Simulation summary

At the mBJ level, Cr2MgO4 (space group No. 141) shows a magnetic moment of 0.00 μ_B/atom.

At the DFT (PBE) level, D022 GaMn3 (under uniaxial strain of +2% in the [100] direction) shows a magnetic moment of 0.42 μ_B/atom. Experimentally, unstrained GaMn3 (tetragonal D0_22, I4/mmm) has a saturation moment per atom of 0.25 μB (approximate value).